Calculated properties

formula & symmetry & case & functional & remark & result \\
\hline
Ir(CH2CHCH2)3 on O/Ir(111) at an O precoverage of 5.0 atoms/nm² & - & 1.61 nm² of surface per periodic cell & RPBE//rev-vdW-DF2 & the same calculation in rev-vdW-DF2 missed its lab check on clean surfaces & adsorption energy ΔE_ads (exothermic negative) 0.27 eV; ΔE_ads relative to the clean surface (positive = weaker adsorption) 0.11 eV \\
reaction Rh(acac)(cod)* + O* → Rh(cyclo[CCH2CH2CHCHCH2CH2CH])(acac)* + OH* on Rh(211) & - & acac: acetylacetonate, cod: 1,5-cyclooctadiene & harmonic transition-state theory on optB88-vdW//rev-vdW-DF2 & the same calculation in rev-vdW-DF2 missed its lab check on barriers & common logarithm of the rate constant of the forward reaction in s⁻¹ per site, at 200 °C and unit coverages 1.1; common logarithm of the rate constant of the forward reaction in s⁻¹ per site, at 300 °C and unit coverages 3.4; common logarithm of the rate constant of the forward reaction in s⁻¹ per site, at 400 °C and unit coverages 4.9 \\
monoclinic HfO2 & - & Ta–Al defect pair (TaHf–AlHf), charge +1, spin 1/2, about C1 symmetry, nucleus: O with 3 Hf at 2.03 to 2.16 Å, 2.76 Å from the atom with the most spin & r²SCAN on HSE06 geometries & a lower, rearranged state exists & ¹⁷O NQCC 1.19 MHz; local spin population from Voronoi analysis 0.054 electrons \\
(101) surface of α-cristobalite SiO2 with a single-silanol density of 4.9 nm⁻² & - & etch step (*NH)SiF(CH3)2 + HF(g) + NH3(g) → *NH2 + NH3(g) + SiF2(CH3)2(g) (HF breaking the last Si-N back bond, with NH3 as the proton's relay), computational cell spanning 1.63 nm² in the surface plane & HSE06-D3(BJ)//r²SCAN+rVV10 with a CCSD(T) cluster correction & r2SCAN+rVV10 missed its lab check on barriers; a higher saddle may lie on the way & relative TS energy (separated reactants = 0) -0.75 eV; ΔE‡_rev (adsorbed products → TS) 0.45 eV \\
reaction Ti(C6H6)* → Ti(cyclo[CCHCHCHCHCH])* + H* on Si/Ti-terminated C54-TiSi2(131) (axes a < b < c) & - & - & RPBE//rev-vdW-DF2 & this method puts whole depositions too far uphill & reaction energy with each species adsorbed separately 0.64 eV \\
α-Al2O3 & - & Hf–Ca defect pair (HfAl–CaAl), most favourable atomic arrangement for each defect charge & DD-r²SCAN & the supercell may bias an open shell's anisotropy; not checked against measurements & biaxial strain coefficient of the formation energy ((001) plane, tensile strain positive) in charge state +1, Fermi energy at the valence-band maximum -610 meV/%; minimum ∂E_form/∂ε over orientations, uniaxial tension along [100] with lateral relaxation, charge state +1, Fermi level at Ev -248 meV/%; maximum strain derivative of the defect formation energy over orientations, uniaxial tension along [100], charge state +1, Fermi level at the VBM -196 meV/% \\
one H2 molecule on free-standing monolayer 1H-MoS2 with two neighbouring S vacancies in the upper face & - & - & RPBE-D3(0) on r²SCAN+rVV10 geometries & r2SCAN+rVV10 missed its lab check on the few such cases measured; one such state, which may not be the lowest & dissociative chemisorption energy relative to the free gas molecule -0.66 eV \\
monoclinic ZrO2(-111) hydroxylated to 4.5 bridged OH groups/nm² & - & Cl atom (bonded to Si, and to Zr of the surface; accepting an H bond from O) of intact adsorbed Si(nPr)Cl3, θ = 0.75 nm⁻² & r²SCAN+rVV10 & partly dissociated, with a bond stretched by over 18%; at best metastable, as a reacted form is lower; a bond of the surface opens & internuclear distance of the chlorine-silicon bond 2.24 Å; chlorine–zirconium bond distance to the surface 2.96 Å; H-to-acceptor distance in the hydrogen bond received from oxygen 2.56 Å; height relative to the topmost heavy atom of the surface before adsorption 1.2 Å \\
Mo & Im-3m & cleavage along a (100) plane decorated with C interstitials, 1 C per 4 primitive in-plane unit cells (planar density 2.52 × 10¹⁴ cm⁻²), electrically neutral cell, fracture plane between layers initially 1.58 Å apart & r2SCAN & r2SCAN probably overstates the clean faces' magnetism & rigid-body separation energy E_sep at a crack opening of 0.25 Å 0.448 J/m2; rigid-body separation energy E_sep at a crack opening of 0.45 Å 1.166 J/m2; rigid-body separation energy E_sep at a crack opening of 0.58 Å 1.684 J/m2; rigid-body separation energy E_sep at a crack opening of 0.65 Å 1.964 J/m2; rigid-body separation energy E_sep at a crack opening of 0.9 Å 2.918 J/m2; rigid-body separation energy E_sep at a crack opening of 1.4 Å 4.458 J/m2 \\
O vacancy with extra NH, near the a-SiO2/a-InGaZnO4 interface & - & d_int = 1.6 Å (in a-SiO2, from interface #1) & r2SCAN & one site in one model; a nearby site is lower; a lower state of another sort isn't counted; the passivant doesn't stay bonded at the defect; not checked against measurements & free-radical NH binding energy (positive for binding), total charge +1 unchanged 5.42 eV \\
amorphous In-Ga-Zn oxide (In:Ga:Zn = 2:1:1) & - & Ga atom (bonded to 4 O; 3.70 Å from the defect) at interstitial H (charge +1; as a hydroxyl; nearest metals Zn at 2.6 Å, In at 2.7 Å, In at 3.0 Å, In at 3.0 Å and In at 3.0 Å) & r2SCAN & not checked against measurements; a learned potential made the glass; includes a lasting rearrangement of the glass; without the cell's charged background, about 0.2 eV higher per unit of positive charge; with the core hole its sign may differ & initial-state Ga 1s core-level shift (CLS) from the mean Ga binding energy in the defect-free film -0.11 eV; change in the atom's initial-state Ga 1s binding energy on introducing the defect 0.04 eV \\
H-terminated Si0.5Ge0.5(100)-(2×1), one H per dimer atom, with added O at 13.1 nm⁻² & - & recoil ejection of H from the surface, outermost H coordinated to 1 O of the surface, kicked straight out along the normal, lateral cell area 1.22 nm², 0 K & r²SCAN molecular dynamics & not checked against measurements & minimum recoil kinetic energy needed to escape the surface 6.64 eV; threshold recoil energy as a multiple of the removal energy without relaxation 1.27 \\
amorphous Si3N4 with 4.3 NH2 and 4.3 NH per nm² & - & band of the Si-N stretch of NH2 bonded to Si (3 modes per cell) at the reacting site before the step N-H* + Hf(NMe2)4 → N-Hf(NMe2)3* + HNMe2, 1.2 nm² cell & PBEsol & one small patch, and a learned potential made the glass & mean bond length ⟨r⟩ of the stretching bonds 1.733 Å \\
clean (10-10) surface of AlN & - & surface Al atom (bonded to 3 N, and to N of the adsorbate; 0.1 Å above the adsorbate-free surface's top heavy atom) beside intact adsorbed SiH3(NMe2), θ = 1.08 nm⁻² & PBEsol ΔSCF on r²SCAN+rVV10 geometries & its lab check passed, but had no case like this; its calibration, in a metal, may not carry over; at best metastable, as a reacted form is lower & Al 2p3/2 BE (vs. E_vac of the adsorbate-free surface, one-point calibration to experiment) 77.85 eV \\
GaN(10-10) with every surface Ga capped by one NH2 and every surface N by one H & - & reaction N-H* + GaCl3 → N-GaCl2* + HCl (first ligand exchange), calculated in a cell of 0.99 square nanometers & transition-state theory on r²SCAN+rVV10 & this method missed its lab check on barriers; the products lie above the transition state & log10 k for the surface reaction of the adsorbed reactant (k in s⁻¹, 100 °C) 2.5; log10 k for the surface reaction of the adsorbed reactant (k in s⁻¹, 200 °C) 4.5; log10 k for the surface reaction of the adsorbed reactant (k in s⁻¹, 300 °C) 5.9; log10 k for the surface reaction of the adsorbed reactant (k in s⁻¹, 400 °C) 6.8 \\
aqueous conversion of [YBr(H2O)7]²⁺ (square antiprismatic, singlet) to [YBr(H2O)6]²⁺ (capped octahedral, singlet) & - & stoichiometry completed with H₂O(l) & r²SCAN-D4/SMD//B3LYP-D4 with no outer waters & not checked against measurements & standard ΔG at 25 °C 13.5 kJ mol⁻¹ \\
β-Ga2O3 & C2/m & Ti on Ga's site next to a vacancy of O, on the Ga site with 6 O neighbours at a mean 2.00 Å and the O site with 4 Ga neighbours at a mean 2.01 Å, net spin 0 μB at charge +3 and 1 μB at charge +2 & r²SCAN + one-dimensional multiphonon theory with HSE06 coupling & one charge is never the lowest (negative U); the pair isn't bound at some charges; from an extrapolated curve; other routes probably dominate; such values missed their lab check badly, and real capture can be far faster & direct multiphonon electron capture cross-section at 300 K, charge state +3 5.6e-17 cm² \\
amorphous Si2N2O with NH2, OH and NH surface densities of 1.7, 3.4 and 3.4 nm⁻², respectively & - & etch step (*NH)2(*O)Si(OH) + HF(g) + NH3(g) → (*NH)2(*O)SiF + H2O(g) + NH3(g) (HF replacing OH, with NH3 as the proton's relay), reacting Si: initial d(Si-O) = 1.62, 1.66 Å, d(Si-N) = 1.70, 1.73 Å, 1.62 Å bond broken, 1.18 nm² supercell & rev-vdW-DF2//r²SCAN+rVV10 & r2SCAN+rVV10 missed its lab check on barriers; a higher saddle may lie on the way; its edge-sharing tetrahedra may be unusually reactive; one patch of a glass that a learned potential made; one site of one small amorphous model; the saddle covers only a later part of the step; the saddle covers only part of the step; the surface is metastable, as it has a lower form & ΔE‡_rev (adsorbed products → TS) 0.62 eV \\
non-crystalline InGaZnO4 formed by cooling at 3 kelvin per picosecond & - & Zn atom (bonded to 5 O at 2.00 to 2.24 Å), quenched, defect-free, sample ID 6 & LAK on r²SCAN geometries & such values missed their lab check; a learned potential made the glass & ⁶⁷Zn C_Q -11.7 MHz \\
diamond cubic Si & Fd-3m & interstitial Be, charge +1, spin 1/2, about D3d symmetry, nucleus: Si with 4 Si at 2.35 to 2.36 Å, 3.56 Å from the atom with the most spin, mean of 6 alike & r²SCAN on HSE06 geometries & - & local spin population from Voronoi analysis 0.021 electrons \\